DFT results

MoF6 adsorbed on bare Al(111), coverage 0.91 per nm², intact by r2SCAN+rVV10 (remark: at best metastable, as a reacted form is lower in r2SCAN+rVV10) -> shortest bond length between an F atom of the adsorbate and an Al atom of the surface 1.78 Å, largest Δr(Mo–F) upon adsorption 0.317 Å